First-principles data

With AM05, we obtain for MoNb [#221] a bulk elastic modulus of 234 GPa.

With DFT (PBEsol), we obtain for face-centered cubic Au a bulk elastic modulus of 175 GPa. As measured, it has a bulk modulus of 171 GPa (fcc, 298 K, from elastic constants).